[r2SCAN with spin–orbit coupling] CrRh3Pt12 (P4/mmm): spin magnetization = 0.09 T